Simulation summary

Q: What does r2SCAN+rVV10 shifted to the HSE06 gap give for Br6 Hg1 Sc1 Tl1 in P312, trigonal?
A: The refractive index at long wavelengths is 2.07, the electronic permittivity is 4.30, the refractive index at 589 nm is 2.19, the birefringence at long wavelengths is 0.037, the birefringence at 589 nm is 0.054 and the Abbe number is 11.

Task: estimate the r2SCAN+U shifted to the HSE06 gap result for F1 Mg1 Mn5 O7 in R3m, rhombohedral.
Answer: refractive index at long wavelengths 2.08, electronic permittivity 4.34, refractive index at 589 nm 2.22, birefringence at long wavelengths 0.093, birefringence at 589 nm 0.127 and onset of direct absorption at 1 per μm 2.52 eV

Task: estimate the r2SCAN+rVV10 shifted to the HSE06 gap result for Cr1 Ga1 Te3 in P21/m, monoclinic.
Answer: refractive index at long wavelengths 3.45, electronic permittivity 11.9, refractive index at 589 nm 3.98, birefringence at long wavelengths 0.334, birefringence at 589 nm 1.242 and onset of direct absorption at 1 per μm 0.89 eV

Q: What does r2SCAN+rVV10 shifted to the HSE06 gap give for Cs2 Lu1 S4 Sc1 in P-3m1, trigonal?
A: The refractive index at long wavelengths is 2.23, the electronic permittivity is 4.98, the refractive index at 589 nm is 2.34, the birefringence at long wavelengths is 0.062, the birefringence at 589 nm is 0.081 and the Abbe number is 15.

Task: estimate the r2SCAN shifted to the HSE06 gap result for SrBiF5 in Pbcm.
Answer: refractive index at long wavelengths 1.63, electronic permittivity 2.65, refractive index at 589 nm 1.64, birefringence at long wavelengths 0.034, birefringence at 589 nm 0.036 and Abbe number 53

Q: What does r2SCAN shifted to the HSE06 gap + SOC give for K3PoF in Pm-3m?
A: The refractive index at long wavelengths is 2.02, the electronic permittivity is 4.08, the refractive index at 589 nm is 2.26, the onset of direct absorption at 1 per μm is 2.17 eV, the theoretical onset above band gap is 0.03 eV and the onset of direct absorption at 10 per μm is 3.21 eV.

Q: What does r2SCAN shifted to the HSE06 gap give for Bi4 O11 V2 in Cm, monoclinic?
A: The refractive index at long wavelengths is 2.32, the electronic permittivity is 5.40, the refractive index at 589 nm is 2.42, the birefringence at long wavelengths is 0.033, the birefringence at 589 nm is 0.037 and the Abbe number is 19.
In experiments on Bi2VO5.5 (alloy), the refractive index is 2.42 (visible range, exact wavelength not stated; sol-gel film annealed at 650 C, spectroscopic ellipsometry).

Q: What does r2SCAN+U shifted to the HSE06 gap give for Fr2LiCeCl6 in Fm-3m?
A: The refractive index at long wavelengths is 1.64, the electronic permittivity is 2.69, the refractive index at 589 nm is 1.65, the Abbe number is 63, the onset of direct absorption at 1 per μm is 6.19 eV and the theoretical onset above band gap is 1.35 eV.

Q: What does r2SCAN+rVV10 shifted to the HSE06 gap give for Br1 Cl3 Gd2 H2 in P3m1, trigonal?
A: The refractive index at long wavelengths is 1.95, the electronic permittivity is 3.78, the refractive index at 589 nm is 1.98, the birefringence at long wavelengths is 0.098, the birefringence at 589 nm is 0.108 and the Abbe number is 37.

Q: What does r2SCAN+rVV10 shifted to the HSE06 gap give for Br5 Cl1 Cs6 in C2/m, monoclinic?
A: The refractive index at long wavelengths is 1.61, the electronic permittivity is 2.60, the refractive index at 589 nm is 1.64, the birefringence at long wavelengths is 0.000, the birefringence at 589 nm is 0.000 and the Abbe number is 39.

Q: What does r2SCAN+rVV10 shifted to the HSE06 gap give for K2NaInBr4 in P2/m?
A: The refractive index at long wavelengths is 1.82, the electronic permittivity is 3.32, the refractive index at 589 nm is 1.88, the birefringence at long wavelengths is 0.020, the birefringence at 589 nm is 0.019 and the Abbe number is 18.

Q: What does r2SCAN+rVV10 shifted to the HSE06 gap give for Br4 Gd1 Li1 in I41/a, tetragonal?
A: The refractive index at long wavelengths is 1.89, the electronic permittivity is 3.55, the refractive index at 589 nm is 1.92, the birefringence at long wavelengths is 0.018, the birefringence at 589 nm is 0.020 and the Abbe number is 36.

Q: What does r2SCAN+U shifted to the HSE06 gap give for ferric niobate (FeNbO4) in C2/m, monoclinic?
A: The refractive index at long wavelengths is 2.15, the electronic permittivity is 4.62, the refractive index at 589 nm is 2.23, the birefringence at long wavelengths is 0.069, the birefringence at 589 nm is 0.078 and the Abbe number is 19.

Task: estimate the r2SCAN shifted to the HSE06 gap result for H7 Li3 Mn1 in Cm, monoclinic.
Answer: refractive index at long wavelengths 1.95, electronic permittivity 3.79, refractive index at 589 nm 1.99, birefringence at long wavelengths 0.089, birefringence at 589 nm 0.094 and Abbe number 28

Q: What does r2SCAN+rVV10 shifted to the HSE06 gap give for AuSnPSe3 in P-1?
A: The refractive index at long wavelengths is 3.36, the electronic permittivity is 11.3, the refractive index at 589 nm is 4.46, the birefringence at long wavelengths is 0.595, the birefringence at 589 nm is 1.530 and the onset of direct absorption at 1 per μm is 1.48 eV.

Task: estimate the r2SCAN+rVV10 shifted to the HSE06 gap result for Ba1 Cl6 Mg2 in P-31m, trigonal.
Answer: refractive index at long wavelengths 1.68, electronic permittivity 2.81, refractive index at 589 nm 1.70, birefringence at long wavelengths 0.003, birefringence at 589 nm 0.003 and Abbe number 49

Q: What does r2SCAN+rVV10 shifted to the HSE06 gap give for Cl6 Fr2 Rb1 Tl1 in Fm-3m, cubic?
A: The refractive index at long wavelengths is 1.71, the electronic permittivity is 2.92, the refractive index at 589 nm is 1.74, the Abbe number is 29, the onset of direct absorption at 1 per μm is 4.17 eV and the theoretical onset above band gap is 0.36 eV.

Task: estimate the r2SCAN shifted to the HSE06 gap result for NaGdTiO4 in P4/nmm.
Answer: refractive index at long wavelengths 2.00, electronic permittivity 4.02, refractive index at 589 nm 2.05, birefringence at long wavelengths 0.065, birefringence at 589 nm 0.063 and Abbe number 33

Task: estimate the r2SCAN+rVV10 shifted to the HSE06 gap result for Bi2 Br2 Mg1 Mn1 Se4 in C2/m, monoclinic.
Answer: refractive index at long wavelengths 2.90, electronic permittivity 8.40, refractive index at 589 nm 3.31, birefringence at long wavelengths 0.359, birefringence at 589 nm 0.550 and onset of direct absorption at 1 per μm 2.28 eV

Q: What does r2SCAN shifted to the HSE06 gap give for K4 Np1 O12 Pu3 in C2/m, monoclinic?
A: The refractive index at long wavelengths is 2.34, the electronic permittivity is 5.47, the refractive index at 589 nm is 2.98, the birefringence at long wavelengths is 0.082, the birefringence at 589 nm is 0.451 and the onset of direct absorption at 1 per μm is 2.04 eV.

Task: estimate the r2SCAN shifted to the HSE06 gap result for KDyO2 in R-3m.
Answer: refractive index at long wavelengths 1.81, electronic permittivity 3.29, refractive index at 589 nm 1.84, birefringence at long wavelengths 0.074, birefringence at 589 nm 0.079 and Abbe number 41

Task: estimate the r2SCAN+rVV10 shifted to the HSE06 gap result for C9H6N2S in P-1, triclinic.
Answer: refractive index at long wavelengths 1.99, electronic permittivity 3.97, refractive index at 589 nm 2.25, birefringence at long wavelengths 0.842, birefringence at 589 nm 1.342 and onset of direct absorption at 1 per μm 2.62 eV

Q: What does r2SCAN shifted to the HSE06 gap give for Bi2O(SO4)2 in P-1?
A: The refractive index at long wavelengths is 1.89, the electronic permittivity is 3.58, the refractive index at 589 nm is 1.93, the birefringence at long wavelengths is 0.014, the birefringence at 589 nm is 0.016 and the Abbe number is 36.

Q: What does r2SCAN shifted to the HSE06 gap give for O7 Ti2 Tl2 in C2/m, monoclinic?
A: The refractive index at long wavelengths is 2.11, the electronic permittivity is 4.47, the refractive index at 589 nm is 2.20, the birefringence at long wavelengths is 0.066, the birefringence at 589 nm is 0.082 and the Abbe number is 18.

Task: estimate the r2SCAN+rVV10 shifted to the HSE06 gap result for KCdRuCl6 in P312.
Answer: refractive index at long wavelengths 1.83, electronic permittivity 3.36, refractive index at 589 nm 1.96, birefringence at long wavelengths 0.086, birefringence at 589 nm 0.278 and onset of direct absorption at 1 per μm 2.19 eV

Task: estimate the r2SCAN+rVV10 shifted to the HSE06 gap result for Al(OH)2I·2H2O in C2/c.
Answer: refractive index at long wavelengths 1.66, electronic permittivity 2.74, refractive index at 589 nm 1.68, birefringence at long wavelengths 0.058, birefringence at 589 nm 0.061 and Abbe number 37

Q: What does r2SCAN shifted to the HSE06 gap give for Ge1 Na2 O6 U1 in P42/m, tetragonal?
A: The refractive index at long wavelengths is 1.78, the electronic permittivity is 3.18, the refractive index at 589 nm is 1.81, the birefringence at long wavelengths is 0.068, the birefringence at 589 nm is 0.066 and the Abbe number is 36.

Q: What does r2SCAN+U shifted to the HSE06 gap give for vanadium(IV) oxyfluoride (VOF2) in P1, triclinic?
A: The refractive index at long wavelengths is 1.97, the electronic permittivity is 3.89, the refractive index at 589 nm is 2.14, the birefringence at long wavelengths is 0.647, the birefringence at 589 nm is 0.885 and the onset of direct absorption at 1 per μm is 2.75 eV.

Q: What does r2SCAN shifted to the HSE06 gap give for Cu1 F6 Rh1 in R-3, rhombohedral?
A: The refractive index at long wavelengths is 3.60, the electronic permittivity is 13.0, the refractive index at 589 nm is 0.19, the birefringence at long wavelengths is 0.484, the birefringence at 589 nm is 0.092 and the onset of direct absorption at 1 per μm is 1.09 eV.

Task: estimate the r2SCAN shifted to the HSE06 gap result for SnF3 in Fm-3m.
Answer: refractive index at long wavelengths 1.54, electronic permittivity 2.39, refractive index at 589 nm 1.58, Abbe number 20, onset of direct absorption at 1 per μm 4.70 eV and theoretical onset above band gap 0.56 eV

Q: What does r2SCAN shifted to the HSE06 gap give for NaSr2IO6 in P21/c?
A: The refractive index at long wavelengths is 1.78, the electronic permittivity is 3.18, the refractive index at 589 nm is 1.80, the birefringence at long wavelengths is 0.009, the birefringence at 589 nm is 0.010 and the Abbe number is 50.

Q: What does r2SCAN shifted to the HSE06 gap give for Ba3 O9 Pb2 Th1 in P-3m1, trigonal?
A: The refractive index at long wavelengths is 2.15, the electronic permittivity is 4.61, the refractive index at 589 nm is 2.26, the birefringence at long wavelengths is 0.005, the birefringence at 589 nm is 0.027 and the onset of direct absorption at 1 per μm is 2.70 eV.